DFT results

hexagonal GaN, (Al_{Ga}–v_{Ga}) defect complex, charge -2, spin 1/2, about C1 symmetry, nucleus: Ga with 4 N at 1.92 to 1.95 Å, 1.93 Å from the atom with the most spin; DD-PBE0 on HSE06 geometries; quadrupole coupling eQVzz/h of ⁶⁹Ga -14.3 MHz; net spin on the atom (in its Voronoi cell) -0.002 electrons
5-fold site of α-AlF3(01-12), ligand transfer F* + SiCl4 → Cl* + SiFCl3, which hands Cl to a top Al atom (originally bonded to 5 F), lateral cell area of 1.92 nm²; HSE06-D3(BJ)//r²SCAN+rVV10 (remark: r2SCAN+rVV10 missed its lab check on barriers; the ligand ends on another atom; this method's largest rise lies between other states); overall barrier (largest rise from any state to a later one, desorption included) 0.46 eV
Al3 Pt2 (P-3m1), aluminum atoms randomly occupying platinum lattice sites, concentration 15% on the platinum sublattice, 6.0 per 100 sites overall, frozen ions, orientationally averaged; r²SCAN + Kubo-Greenwood on PBEsol geometries (remark: not checked against measurements); residual resistivity 80.1 μΩ cm; residual resistivity per defect concentration 13 μΩ cm per % of sites
free pair of neutral fluorine and argon atoms, lowest-energy state found, with respect to the isolated atoms; scalar-relativistic LDA (remark: not checked against measurements); interaction energy (2.4 Å apart) -0.477 eV
single C-for-Ni substitution in the outermost atomic layer of the Ni-terminated (100) facet of δ-Ni2Si, C relaxes to an off-site position, axes chosen so that b < a < c; RPBE on rescaled rev-vdW-DF2 geometries (remark: the same calculation in rev-vdW-DF2 missed its lab check on pure metals); segregation energy (from the like site 4.4 Å deep, negative if this site is favored) -1.54 eV
α-Al2O3 (R-3c), (Si_{Al}–v_{Al}) defect complex, spin-1/2 center with charge -1 and roughly C1 symmetry; r²SCAN on HSE06 geometries; net spin on all the Al atoms -0.02 electrons; net spin on all the O atoms 1.02 electrons; net spin on all the Si atoms 0.00 electrons
As substituting for Si at the Σ19 (331)[1-10] symmetric tilt grain boundary in diamond-cubic Si, substituting for Si 1.2 Å from the boundary plane, charge 0, one solute atom per 0.97 nm²; r²SCAN (remark: not checked against measurements; a carrier is delocalized, so it depends on the cell's size); segregation energy from a substitutional site in bulk Si (negative if bound) -0.14 eV
amorphous Ga-Zn mixed oxide with a molar Ga-to-Zn ratio of 1:2, Zn atom (neighbours O at 1.94, 1.95, 1.96 and 1.97 Å; nearest metal Ga at 2.95 Å; 5.21 Å from the defect) at an O vacancy holding one H (charge 0; as H on metal; the missing O was bonded to 1 Ga and 3 Zn; nearest metals Ga at 2.0 Å, Zn at 2.0 Å, Zn at 2.3 Å, Zn at 2.6 Å and Ga at 3.5 Å); r²SCAN (remark: not checked against measurements; a learned potential made the glass; the isotropic part lacks core polarization; this form is never the stable one in HSE06); isotropic ⁶⁷Zn hyperfine coupling 21.4 MHz; principal ⁶⁷Zn hyperfine value (smallest in size) 20.2 MHz; principal ⁶⁷Zn hyperfine value (middle in size) 20.4 MHz; principal ⁶⁷Zn hyperfine value (largest in size) 23.6 MHz
initially bare Ag(100), after adsorbing 9.0 Cl per nm², 1.33 nm² cell; r²SCAN+rVV10 (remark: a rebuilt layer, which a real surface needn't reach); mean Bader charge before the modification (surface Ag bonded to 2 Cl of the added atoms) -0.02 e; mean Bader charge after the modification (surface Ag bonded to 2 Cl of the added atoms) 0.25 e; mean length of the intact back bonds to Ag before the modification (surface Ag bonded to 2 Cl of the added atoms) 2.872 Å; mean length of the intact back bonds to Ag after the modification (surface Ag bonded to 2 Cl of the added atoms) 2.876 Å
amorphous indium gallium zinc oxide with an atomic ratio of In:Ga:Zn = 4:1:1, O atom (bonded to 4 In; 2.67 Å from the defect) at an O vacancy (charge +2; the missing O was bonded to 3 In and 1 Ga; nearest metals Ga at 2.1 Å, In at 2.5 Å, In at 2.5 Å, In at 2.6 Å and Zn at 2.8 Å); HSE06 on r²SCAN geometries (remark: such values missed their lab check; a learned potential made the glass); quadrupole coupling C_Q of ¹⁷O 2.31 MHz
reaction SnH2Br(g) + e⁻ → SnHBr⁻(g) + H(g); ωB97M-V//ωB97X-D3(BJ) (remark: not checked against measurements); thermochemical threshold energy at 0 K 0.13 eV
beta-Si3N4 (P6_3/m), As_{N} defect, charge +1, spin 1/2, on the N site with 3 Si at a mean 1.73 Å, about C3h symmetry, nucleus: Si with 4 N at 1.73 to 1.77 Å, 3.38 Å from the atom with the most spin, mean of 6 alike; PBEsol on HSE06 geometries (remark: this charge is never the stable one; the isotropic part lacks core polarization); isotropic ²⁹Si hyperfine coupling a 2.52 MHz; axial ²⁹Si hyperfine coupling b (A∥ = a + 2b) -0.49 MHz
bare Ru(0001), band of the C-H stretch of CH3 bonded to three Ru (one mode per cell) at the reacting site before the step Me* + H* → CH4 (earlier: CH4 dissociates at a bond to H), 1.0 nm² cell; PBEsol (remark: not checked against measurements); infrared intensity (per cell, field normal to the surface) 0.3 km/mol
the gas-phase oxidative addition Ir(EtCp) + H2 → IrH2(EtCp); CCSD(T)//ωB97X-D3(BJ) (remark: the same calculation in ωB97M-V missed its lab check on transition metals' reaction enthalpies; strong spin-orbit coupling is left out); reaction enthalpy at 298 K -276.6 kJ/mol
Si–O bond cleavage in SiF3-OSi(OSiH3)3 (a cluster model of SiO2) by F⁻ in aqueous solution, associative pathway, 3 additional explicit waters, etchant concentration 1 mol/L; ωB97M-V/C-PCM//B3LYP-D4 (remark: this method missed its lab check; the change with temperature is unreliable); log10 of the Eyring rate per bond in s⁻¹ (80 °C, 1 mol/L of etchant) 6.3
amorphous HfO2 with 6.7 OH/nm², dimethylbis(methylcyclopentadienyl)hafnium adsorbed on a full inhibitor layer of aniline (bound by aniline + OH* → C6H6N* + H2O; 4.2 per nm²), less one molecule per cell,, lateral cell area: 1.19 nm²; rev-vdW-DF2//r²SCAN+rVV10 (remark: not checked against measurements; one patch of a glass that a learned potential made); molecular adsorption energy (negative if bound) -0.72 eV
alpha-quartz SiO2 (P3221), Al on Si's site next to F on O's site, charge -1, spin 1/2, about C1 symmetry, nucleus: Al with 3 O at 1.71 to 1.73 Å and 1 F at 1.76 Å, part of the defect, 2.97 Å from the atom with the most spin; PBEsol on HSE06 geometries (remark: this charge is never the stable one; the isotropic part lacks core polarization); isotropic ²⁷Al hyperfine coupling a 15.2 MHz; axial ²⁷Al hyperfine coupling b (A∥ = a + 2b) 2.67 MHz
gaseous LiH⁺, doublet, in loosely held pieces, cation of: lithium hydride; ωB97X-D3(BJ); Hirshfeld charge on the Li atom 0.87 e; Hirshfeld charge on the H atom 0.13 e; Hirshfeld spin population on the Li atom 0.13; Hirshfeld spin population on the H atom 0.87
amorphous In-Ga-Zn oxide (In:Ga:Zn = 1:1:2), Zn atom (bonded to 4 O; 2.48 Å from the defect) at interstitial H (charge -1; as a hydroxyl; nearest metals Zn at 2.5 Å, Zn at 2.6 Å, Ga at 2.9 Å, In at 3.4 Å and Ga at 3.5 Å); r²SCAN (remark: such values missed their lab check; a learned potential made the glass; metals trap two of the electrons, and in HSE06 such forms are almost never as stable as charge +1); quadrupole coupling C_Q of ⁶⁷Zn 23.3 MHz; field-gradient asymmetry η 0.22
amorphous indium gallium zinc oxide with an atomic ratio of In:Ga:Zn = 1:3:2, O atom (bonded to 1 Ga and 2 Zn; 3.28 Å from the defect) at interstitial H (charge -1; as H on metal; nearest metals Zn at 1.7 Å, Zn at 1.7 Å, Ga at 2.8 Å, Ga at 3.0 Å and Ga at 3.4 Å); r²SCAN (remark: not checked against measurements; a learned potential made the glass; usually not the lowest form at this charge; without the cell's charged background, about 0.2 eV higher per unit of positive charge; with the core hole its sign may differ); initial-state O 1s binding-energy shift (relative to its element's mean in the defect-free film) -0.47 eV; initial-state O 1s binding-energy shift (relative to the same atom without the defect) 0.01 eV
polar orthorhombic (Pca21) ZrO2 with Ti on 12.5% of the cation sites, (111) film at +2% biaxial strain, one quasi-random Zr28Ti4O64 cell; r²SCAN+rVV10 (remark: the polar phase is strongly distorted); mean Bader charge of Ti 2.36 e; mean Bader charge of Zr 2.69 e; mean Bader charge of O -1.32 e
polar orthorhombic (Pca21) HfO2 with Ce on 3.12% of the cation sites, stress-free, one quasi-random Hf31CeO64 cell, lowest unconstrained path found for polarization reversal in 32 formula units; PBEsol (remark: not checked against measurements); switching barrier 60.2 meV per formula unit
O-vacancy defect near the interface of an amorphous Al2O3 film on amorphous SiO2, 2.1 Å into the amorphous Al2O3 from interface 1, total charge +1, reaction: H in the O vacancy → the vacancy + H on a nearby anion; r²SCAN + transition-state theory with a kT/h prefactor (remark: one path at one site in one model; not checked against measurements); log10 of the zero-point-corrected forward rate per second (at 125 °C) -24.2; log10 of the zero-point-corrected forward rate per second (at 400 °C) -8.8
pristine TiN(100), reaction Mo(cht)(CO)3 → Mo(cht)(CO)2* + CO* (Mo(cht)(CO)3 = tricarbonyl(cycloheptatriene)molybdenum) at a full inhibitor layer of butylphosphonic acid (bound by BuPO3H2 → PC4H10O3* + ½ H2; 5.6 per nm²), less one molecule per cell,, supercell area 1.78 nm², p_gas = 10 Pa; transition-state theory on rev-vdW-DF2//r²SCAN+rVV10 (remark: not checked against measurements; a surface atom is drawn up, over an unknown barrier; from a constrained structure, not a true saddle; its electronic state is in doubt; with estimated vibrations); log10 of the rate constant of the reaction from the adsorbed state in s⁻¹ (250 °C) -73.6